- BN (space group F-43m, cubic), bismuth replacing boron: r2SCAN with HSE06 band edges (remark: not converged with the cell's size; an unsure finite-size correction; such peaks were too low in GaN) PL peak position for radiative electron capture by the +2 charge state 2.55 eV
- initially unpassivated 4H-SiC(11-20) with 0.9 nm⁻² adsorbed O, removal of one surface atom as SiO(g), 1.07 nm^2 surface supercell: HSE06//r2SCAN+rVV10 (remark: not checked against measurements; a rebuilt layer, which a real surface needn't reach; an upper bound; this coverage is unstable against its neighbours, or a lower structure was missed) removal energy at the easiest site found, with any ligands taken from the surface 5.02 eV
- unfunctionalized (10-10) face of ZnO in the wurtzite structure, N atom (in C6H18N3Zr; bonded to 2 C and Zr) of the adsorbed product of the step Zr(NMe2)4 → Zr(NMe2)3* + NMe2*, coverage 0.75 × 10¹⁴ cm⁻²: r2SCAN ΔSCF on r2SCAN+rVV10 geometries (remark: not checked against measurements; the product may have lower forms) N 1s CLS (reference: N coordinated to 2 C and 1 Zr in a free Zr(NMe2)4 molecule) 0.38 eV, N 1s core-level shift in the initial-state approximation, referenced to N with 2 C and one Zr as bonded neighbors in gaseous Zr[N(CH3)2]4 1.39 eV, final-state component of the N 1s XPS shift relative to N with 2 C and Zr neighbors in gaseous tetrakis(dimethylamido)zirconium -1.01 eV
- one Mo atom filling a single Si vacancy 5.0 Å beneath the Si/Ti-terminated (210) facet of TiSi, axis convention b < c < a: rev-vdW-DF2 (remark: this method missed its lab check on pure metals) substitution energy of Mo for Si relative to bulk Mo and bulk Si 2.78 eV
- interstitial H near the Al2O3/Ge(001) interface, 0.2 Å into the Ge from interface 1, the upper (001) face of Ge against Al2O3, bonded to 1 O at charge +1, bonded to 1 Ge at charge -1: r2SCAN (remark: one site in one model; one charge is only metastable; not converged with the cell's size; its depth differs with its charge; the same calculation in HSE06 missed its lab check) (+1/0) charge transition level above the Ge VBM 1.36 eV
- the reaction HCOOH* → CHOH* + O* on Ru(0001) precovered with 0.6 cymene per nm², 1.59 nm² cell, cymene: p-cymene: optB88-vdW//rev-vdW-DF2 (remark: the same calculation in rev-vdW-DF2 missed its lab check on clean surfaces' barriers) Ea from the adsorbed reactant 0.55 eV
- Si-I, carbon interstitial, M_tot = 1 μ_B at q = +1, M_tot = 0 μ_B at q = 0: HISS (remark: such values missed their lab check) ΔE_rel at q = +1, initial geometry q = 0 0.14 eV, HR factor, q = +1, starting at the q = 0 geometry 3.7, effective phonon energy at charge +1, +1/0 configuration coordinate 36 meV, ΔE_rel at q = 0, initial geometry q = +1 0.14 eV, HR factor, q = 0, starting at the q = +1 geometry 3.7, effective phonon energy at charge 0, +1/0 configuration coordinate 39 meV
- CW (space group P-6m2, hexagonal), freestanding 0.71-nm-thick (0001)-oriented thin film, 5 atomic layers, W-terminated on both sides, ordered N adlayer of 6.8 atoms/nm² on the top surface: PBEsol on rescaled r2SCAN geometries (remark: not checked against measurements) surface binding energy per adsorbed N atom with respect to ½ N2 (negative if favourable, not ZPE-corrected) -2.07 eV
- dried amorphous SiO2, with strained, exposed Si and 1.4 free OH per nm², reaction O-H* + Si2Cl6 → O-Si(SiCl3)Cl2* + HCl (first ligand exchange; SiCl3 = trichlorosilyl), slab area 1.45 nm² per cell: HSE06-D3(BJ)//r2SCAN+rVV10 with a CCSD(T) cluster correction (remark: r2SCAN+rVV10 missed its lab check on barriers; may bind too strongly, as part of the slab is held; one patch of a glass that a learned potential made) forward barrier from the adsorbed state 1.06 eV
- AsGa (space group F-43m, cubic), substitutional P on the As site at the As-core 90° Shockley partial, Burgers vector 1/6⟨112⟩, line along ⟨110⟩, glide plane (111), core structure: glide set, with the double-period reconstruction, one defect per 16.0 Å of line: HSE06 on r2SCAN geometries (remark: the same calculation in r2SCAN missed its lab check in Si) Eb to the dislocation (q = 0, Eb > 0 attractive) 0.15 eV
- HfO4Zr (space group Pc, monoclinic), silver replacing hafnium, M_tot = 1 μ_B at q = 0, M_tot = 0 μ_B at q = -1: HSE06 (remark: such values missed their lab check) ΔE_rel at q = 0, initial geometry q = -1 0.94 eV, HR factor, q = 0, starting at the q = -1 geometry 22, effective phonon energy at charge 0, 0/-1 configuration coordinate 34 meV, ΔE_rel at q = -1, initial geometry q = 0 1.36 eV, HR factor, q = -1, starting at the q = 0 geometry 31, effective phonon energy at charge -1, 0/-1 configuration coordinate 39 meV
- non-crystalline In–Ga–Zn oxide with [In]:[Ga]:[Zn] = 5:1:3, O atom (neighbours Zn at 2.00 Å (which has 4 O), In at 2.18 Å (6 O), In at 2.22 Å (6 O), In at 2.25 Å (5 O)), quenched, defect-free, sample ID 5, 1 eV broadening applied, energy calibrant: measured ZnO peak: LAK with a full core hole on r2SCAN geometries (remark: not checked against measurements; a learned potential made the glass) O K-edge absorption intensity at the top of peak 1 of 2 (as a cross section) 0.78 Mb, absolute height of the 2nd of 2 peaks in the oxygen K-edge absorption spectrum 0.96 Mb
- Ge(100)-(2×1), with one F on each dimer atom, etch step (*Ge)2GeF2 + Br2(g) → (*Ge)GeBrF2 + *GeBr (Br2 breaking the Ge-Ge back bond; once the site has reacted with 1 F2), 1.28 nm² cell: r2SCAN+rVV10 zero-point contribution to the adsorption energy of the reactant 0.02 eV, ΔZPE_rxn (separated reactants → product) 0.03 eV
- amorphous HfO2 with 6.7 OH per nm², band of the O-H stretch of hydrogen-bonded OH bonded to Hf (one mode per cell) at the reacting site before the step O-H* + HfCl4 → O-HfCl3* + HCl, 1.2 nm² cell: PBEsol (remark: such values missed their lab check in r2SCAN+rVV10; one small patch, and a learned potential made the glass) band position (harmonic approximation) 3473 cm-1
- zincblende CdTe, ruthenium replacing cadmium, M_tot = 0 μ_B at q = +2, M_tot = 1 μ_B at q = +1: HISS + one-dimensional multiphonon theory with HSE06 coupling (remark: such values missed their lab check badly, and real capture can be far faster) hole capture cross-section σp at room temperature via direct multiphonon emission, defect charge q = +1 before capture 6.1e-17 cm²
- gaseous Ta(O)Me2, name: dimethyloxotantalum: binary-encounter-Bethe (BEB) theory on G0W0 levels//ωB97X-D3(BJ) (remark: not checked against measurements) electron-impact total ionization cross section (TICS) at 50 eV 12.9 Å², electron-impact total ionization cross section (TICS) at 70 eV 13.5 Å², electron-impact total ionization cross section (TICS) at 100 eV 13.1 Å², electron-impact total ionization cross section (TICS) at 200 eV 10.4 Å², electron-impact total ionization cross section (TICS) at 500 eV 6.13 Å², electron-impact total ionization cross section (TICS) at 1000 eV 3.72 Å²
- interstitial hydrogen near the interface of a HfO2/SiO2 stack on Si0.75Ge0.25(001) strained to the Si lattice, 0.3 Å into the amorphous SiO2 from interface 4, the lower (001) face of Si0.75Ge0.25 against SiO2, bonded to 1 O at charge +1, bonded to 1 Si at charge -1: HSE06 (remark: one site in one model; its rebonding leaves an atom further out short of a bond) net spin polarization N↑ − N↓ in charge state 0 1 μB, H–Si bond length, the shortest bond of the H atom, in charge state 0 1.488 Å, atomic charge of H in the intrinsic atomic orbital basis, charge state 0 -0.16 e, highest Hirshfeld atomic spin density, on Ge, q = 0 0.45 μB
- wurtzite-phase Al0.75Sc0.25N in which arsenic occupies 8.33% of the anion positions, zero stress, single Al36Sc12N44As4 SQS, lowest-energy unconstrained switching path found, 48 f.u. reversed: HSE06 on r2SCAN+rVV10 geometries theoretical band gap Eg (at the transition state) 2.39 eV
- extra O atom at an interstitial site near the amorphous ZrO2/amorphous Al2O3 interface, d = 5.3 Å from interface 1 into the a-ZrO2, q = +2: bonded to 3 Zr, q = -2: bonded to 3 Zr, Fermi level at the valence-band maximum of amorphous ZrO2, relative to O2 molecules: HISS (remark: one site in one model; not checked against measurements) ΔHf (q = 0) 0.11 eV
- Al(CH3)Cp adsorbed on Al-terminated NiAl(100): rev-vdW-DF2 (remark: an adsorbate's ring lies on the surface, and has nearly left its metal) shortest aluminum-aluminum bond from adsorbate to surface 2.78 Å, d(C_ads–Al_surf), shortest 2.03 Å, maximum Al–C bond distance in the adsorbate 2.02 Å, largest C-C bond length inside the adsorbate 1.56 Å
- aqueous transformation of the reactants H2O2 and Ga(OH)2(NHGaF2(H2O))(H2O) into the products GaF2(OOH)(H2O) and Ga(OH)2(NH2)(H2O), in pure water, 1 M undissociated molecules, continuum solvation only: ωB97M-V/C-PCM//B3LYP-D4 (remark: checked against only a few measurements) G(products) − G(reactants) at 25 °C 19.4 kJ mol⁻¹
- amorphous In-Ga oxide (In:Ga = 1:5), H atom (of a hydroxyl; nearest O at 0.981 and 1.86 Å; its O has Ga at 2.00 Å (which has 5 O), In at 2.23 Å (6 O), Ga at 2.26 Å (6 O)) at interstitial H (charge +1; as a hydroxyl; nearest metals Ga at 2.4 Å, Ga at 2.6 Å, Ga at 2.7 Å, In at 2.8 Å and In at 2.9 Å): r2SCAN (remark: such values missed their lab check, which had only other elements; a learned potential made the glass) C_Q(²H) 0.242 MHz, asymmetry parameter η of the electric field gradient tensor 0.04
- AlMo3 (space group Pm-3n, cubic), freestanding nanowire (growth direction [100], diameter 0.56 nm), wire stoichiometry Al2Mo6, 8 atoms in the 1D unit cell, temperature 300 K, axial current flow: RPBE on rescaled r2SCAN geometries (remark: not checked against measurements) ballistic conductance Gb with EF shifted by -0.2 eV 4.89 G₀, ballistic conductance Gb with EF shifted by -0.1 eV 5.58 G₀, ballistic conductance Gb with EF shifted by +0.1 eV 4.44 G₀, ballistic conductance Gb with EF shifted by +0.2 eV 5.72 G₀
- Mg at the Σ9 (221)[1-10] symmetric tilt grain boundary in fcc Rh, substituted for Rh, areal solute concentration 4.62 atoms/nm²: r2SCAN + Landauer transport (remark: this method missed its lab check on pure metals' clean boundaries; may not be converged) ΔγGB (specific resistance change from the clean GB) 0.269 fΩ m², area-specific resistance 0.673 fΩ m², average reflection probability R 60.3 %, ballistic Landauer conductance per unit area 0.8961 ×10¹⁵ S/m²
- bare TiN(100) slab, one impact of a neutral 35 eV Ar atom, θi = 0°, aim point 0.1 Å off the centre of the largest gap between the top atoms, impact parameters 1.40 Å and 1.58 Å to two N atoms at the top, T = 0 K, at the instant of maximum force on the projectile: PBEsol on r2SCAN geometries (remark: not checked against measurements; one trajectory, not a mean) potential energy relative to the slab at rest and the projectile at infinity 15.52 eV
- bare hexagonal La2O3(0001) surface, F atom (in F4S; bonded to S, and to La of the surface; F-S 1.58 Å, F-surface La 3.00 Å) of reacted SF6 (split into F4S (on La) and 2 × F (on La)), coverage 0.83 × 10¹⁴ cm⁻²: r2SCAN ΔSCF on r2SCAN+rVV10 geometries (remark: its lab check passed, but had no case like this; other products may be lower; a little less sure, as it converged slowly) F 1s core-level binding energy (CLBE, from the surface's pre-adsorption vacuum level, aligned to one measured peak) 693.09 eV
- C occupying one Si site near the interface between (11-20)-oriented 4H-SiC and its SiO2 overlayer, d = 2.1 Å from interface 2 into a-SiO2, local coordination 4 × O: HSE06 (remark: one site in one model; includes a wider rearrangement of the stack; its rebonding leaves an atom further out short of a bond; involves a charge that breaks a bond of the interface's own; not converged with the cell's size; its depth differs with its charge; this method missed its lab check) (-1/-2) charge transition level above the VBM of 4H-SiC 2.28 eV, EC − ε(-1/-2) of 4H-SiC 0.85 eV, thermodynamic transition level ε(-1/-2) relative to the valence band maximum of amorphous SiO2 4.43 eV, depth of the (-1/-2) defect level below the conduction band edge of amorphous SiO2 3.04 eV
- attack of H2O2 on the Si-N bond of the silicon nitride model cluster Si(OH)3-N(SiH3)2 in aqueous solution, cleaving it with the O-O bond of H2O2 preserved, 3 additional explicit H₂O, etchant at 1 mol L⁻¹, associative reaction path: ωB97M-V/SMD//B3LYP-D4 (remark: this method missed its lab check) electronic energy ΔE of the product complex referenced to the free reactants -44.0 kJ mol⁻¹
- Al3Hf (space group I4/mmm, tetragonal), freestanding 1.88-nm-thick (112)-oriented thin film, TiAl3-type structure, 8 atomic layers, 300 K, conduction along [1-10]: PBEsol + non-self-consistent spin-orbit coupling on rescaled r2SCAN geometries (remark: not checked against measurements) ballistic conductance normalised to width 6.65 G₀/nm, ballistic conductance per unit area 0.275 ×10¹⁵ S/m², per-area ballistic conductance ratio (G/A)/(G/A)_bulk 0.602, (σ/τ)/(σ/τ)_bulk at equal constant τ 0.364
- In-Zn-O in the amorphous phase (In:Zn at. ratio 1:3), O atom (of those within 4 Å) whose 1s level changes most at interstitial H (charge -1): LAK ΔSCF on r2SCAN geometries (remark: not checked against measurements; a learned potential made the glass; some sites may ionize in a larger cell; some sites aren't minima in HSE06; some sites include a lasting rearrangement of the glass; most sites probably have a lower form) intersite spread in the chemical shift of the O 1s photoelectron binding energy (1σ, 28 sites) 0.34 eV
- 3C-GaP, nitrogen replacing phosphorus next to a vacancy on the phosphorus sublattice, C1-symmetric defect with net charge -1: PBEsol at r2SCAN's lattice average distance between the defect N and its 4 neighbouring Ga atoms in a supercell of 64 lattice sites sampled at a single k-point 2.045 Å
- WO3 in the amorphous state, reaction W-O + HCl → W-Cl + H-O of one molecule with one W-O bond, product of attack on a representative 1.81 Å W–O bond, attacked W initially coordinated by 4 O, leaving O by 2 W at 124° to that bond: r2SCAN+rVV10 (remark: a learned potential made the glass; its cells are open ones, with large voids; the attacked bond doesn't fully break) atoms-in-molecules (AIM) charge on the W undergoing attack 2.87 e, Bader charge of the leaving oxygen -1.26 e, QTAIM charge of the molecule's Cl atom -0.50 e, Bader charge on the transferred H atom 0.68 e